{"formula": "ReFePdNi5", "sg": "P4/mmm", "xc": "MACE-MPA-0 (machine-learned potential)", "elastic stiffness constant C44 [GPa]": 115.4, "νH": 0.307, "speed of sound (longitudinal, polycrystalline) [km/s]": 5.449, "polycrystalline shear wave velocity [km/s]": 2.877, "ΘD (elastic) [K]": 416.1}
{"formula": "Nb1 Si8 Ta2 Zr1", "sg": "Amm2", "xc": "PW91", "density of states within about 0.4 eV of the Fermi energy [states/eV per atom]": 0.412}
{"formula": "Hf1 Si2", "sg": "Fddd", "xc": "AM05", "formation energy from the elements [eV per atom]": -0.67}
{"formula": "Cu1 Ru2 Ti1", "sg": "R3m", "xc": "PET-OMat-S (machine-learned potential)", "remark": "without LO-TO splitting", "highest Γ-point phonon frequency [cm^-1]": 238}